A-type La2O3, Zr(La)–O(i) pair, lowest-energy configuration for each charge state | DD-r2SCAN (remark: not checked against measurements) | V_rel (q = +2, EF = VBM): 6.0 Å^3 | relaxation volume ΔV_rel of the +2 charge state, Fermi energy at the conduction band edge: 7.0 Å^3